Heusler MnCo₂Ge, In substituting for Co (InCo), 1 in 16 by PBEsol → substitutional energy 3.20 eV